{"formula": "tetragonal LaSi2TaO8", "sg": "I-4m2", "case": "neutral lanthanum monovacancy, 48-atom cell, chemical potentials of the pure elements", "xc": "r2SCAN", "ΔEf [eV]": 15.29}